Calculated properties

## lone strontium (Sr) atom on free-standing monolayer h-BN with a six-atom vacancy (one ring) singly H-terminated at each of 6 rim atoms, adsorbed state, 72-atom supercell of the sheet
HSE06+rVV10 on r²SCAN+rVV10 geometries results
E_HOMO − E_vac (atom side): -3.45 eV
ε_LUMO relative to E_vac on the atom's side: -1.79 eV

## hydrogen-terminated Si(001)-2×1 surface, in-plane strain +3.0% (positive = tensile), neutral In atom on Si's site, surface supercell of 2.51 nm²
rev-vdW-DF2//r²SCAN+rVV10 results
remark: r2SCAN+rVV10 missed its lab check
energy of the atom in the sixth layer relative to the ninth layer: -0.02 eV
segregation energy from the ninth atomic layer to the top atomic layer, with that site's H gone to the gas as ½ H2 (negative if favourable): -0.55 eV

## Al-doped, O-deficient tetragonal ZrO2 (P42/nmc) with Al on 6.25% of cation sites and compensating vacancies on 1.56% of O sites, in-plane lattice fixed to the polar phase's (001) plane at -3% biaxial strain, most stable orientation of this phase, one Zr30Al2O63 special quasirandom structure
r²SCAN+rVV10 results
effective coordination of Al atoms: 4.0
average bond length l_av of Al: 1.803 Å
effective coordination of Zr atoms: 6.4
average bond length l_av of Zr: 2.127 Å
effective coordination of O atoms: 3.1
average bond length l_av of O: 2.099 Å

## β-Si3N4, hydrogen interstitial defect neighboring an aluminum atom occupying a silicon lattice site, charge -1, spin 1/2, about Cs symmetry, nucleus: H with 3 N at 2.37 to 2.51 Å, 1 Al at 2.59 Å and 1 Si at 2.71 Å, part of the defect and with the most spin
HSE06 hybrid DFT results
remark: this charge is never the stable one
¹H isotropic hyperfine coupling constant: 1357 MHz
axial component b of the ¹H hyperfine tensor (with A∥ = a + 2b): 1.19 MHz
spin density integrated over the atom's Voronoi cell: 0.802 electrons
PAW-sphere s spin population of the atom: 0.363 electrons

## reaction RuO2H2(g) + e⁻ → Ru(O)H2(g) + O⁻(g)
B2GP-PLYP-D3(BJ)//ωB97X-D3(BJ) results
remark: not checked against measurements
thermochemical threshold at 0 K: 4.45 eV

## bixbyite In2O3 [Ia-3], Ga on In's site, on the In site with 6 O neighbours at a mean 2.18 Å, net spin 1 μB at charge +1 and 0 μB at charge 0
HSE06 hybrid DFT results
remark: the host also self-traps holes; such energies were too low in their lab check
vertical optical ionization energy, hole to the valence band, initial charge state +1: 1.43 eV

## monoclinic HfO2, molybdenum interstitial defect, N↑ − N↓ equivalent to 1 μB at q = +3 and 2 μB at q = +2, higher-lying local minimum at q = +2
DD-r²SCAN results
remark: a lower electronic state was found; the host also self-traps holes; such values missed their lab check
luminescence band width at 0 K for capture of a hole by the defect with charge +2: 0.43 eV

## amorphous In-Ga oxide (In:Ga = 3:1), In atom (bonded to 6 O; 2.93 Å from the defect) at interstitial H (charge -1; as a hydroxyl; nearest metals In at 2.7 Å, In at 2.7 Å, In at 2.7 Å, In at 2.8 Å and In at 2.9 Å)
HSE06 on r²SCAN geometries results
remark: such values missed their lab check, which had only other elements; a learned potential made the glass; it may ionize in a larger cell; metals trap two of the electrons, and in HSE06 such forms are almost never as stable as charge +1
¹¹⁵In nuclear quadrupole coupling constant (C_Q): -215 MHz

## non-crystalline In-Zn oxide of metal composition In:Zn = 1:5, Zn atom (bonded to 4 O; 2.40 Å from the defect) at interstitial H (charge +1; as a hydroxyl; nearest metals Zn at 2.4 Å, Zn at 2.5 Å, Zn at 2.5 Å, Zn at 2.6 Å and Zn at 2.7 Å)
HSE06 on r²SCAN geometries results
remark: such values missed their lab check; a learned potential made the glass; includes a lasting rearrangement of the glass
C_Q (e²qQ/h) of ⁶⁷Zn: -16.9 MHz

## clean TiN(100) vs. amorphous Si3N4 (4.3 NH2/nm², 4.3 NH/nm²), initial uptake of tricarbonyl(trimethylenemethane)ruthenium after the inhibitor trichloro(propyl)silane (100 Pa; a full layer wherever it stays), precursor partial pressure 10 Pa
transition-state theory on rev-vdW-DF2//r²SCAN+rVV10 (no better than guessing on published processes) results
remark: this method missed its lab check on sticking probabilities; first steps on ideal surfaces, not a film's selectivity; one patch of a glass that a learned potential made; the limits are for a further step that takes 1 s or no time; the slab has a lower form; this approach missed its lab check on selectivity; uptake on Si3N4 is rough; uptake on TiN(100) is rough
lower limit of log10(uptake rate on TiN(100) / uptake rate on Si3N4) at 250 °C: 9.7
lower limit of log10(uptake rate on TiN(100) / uptake rate on Si3N4) at 350 °C: 6.0
log10 of the TiN(100)/Si3N4 uptake rate ratio, upper limit, at 250 °C: 11.6
log10 of the TiN(100)/Si3N4 uptake rate ratio, upper limit, at 350 °C: 9.4

## Si, nitrogen interstitial defect neighboring antimony at a substitutional site, spin-polarized, total moment 1 μB at charge state +1 and 0 μB at charge state 0
HSE06 hybrid DFT results
remark: such barriers missed their lab check, and real ones can be far lower
ΔE_b for hole capture, q = 0 (classical, from potential energy curves along the configuration coordinate): 0.00 eV
Marcus barrier for valence-band hole capture by the 0 charge state: 0.00 eV

## third transition state in the aqueous cleavage of the Si-O bond of Si(OSiH3)F2-OSiH3 (a cluster model of SiO2) by HF with H3PO4, 3 further explicit waters, etchant at 1 mol/L, its parts already together, associative path; at this point: Si-O breaks
ωB97M-V/SMD//B3LYP-D4 results
WBI of the Si–O bond to the leaving group: 0.24
partial charge on the central Si from IAO population analysis: 2.06 e
IAO charge q(O) of the leaving atom: -0.86 e